Calculations on Ge3Ir4Y2Zn (P-4m2) with r2SCAN yield a Ge 4s orbital occupancy per atom of 1.4, a normalized first moment of the occupied Ge 4s projected density of states about E_F of -9.81 eV, a Ge 4p orbital occupancy per atom of 2.9 and a normalized first moment of the occupied Ge 4p projected density of states about E_F of -4.30 eV.